r²SCAN+rVV10 run on free-standing (001) slab of nonpolar orthorhombic (Pbcn) ZrO2 with 6 cation layers, reference cell for hkl: 5.0 × 5.6 × 5.2 Å, adsorbate loading per face: 1 H2O per 28 Å² (remark: not checked against measurements; the Pbcn crystal isn't quite a minimum; it may have no barrier to the lower form; sensitive to the arrangement of H; only metastable; the k-mesh can miss a band edge) finished: VBM depth below the mean vacuum level of the two faces = 6.59 eV, electron affinity averaged over both surfaces = 2.19 eV, computed energy band gap (counting any surface states) = 4.4 eV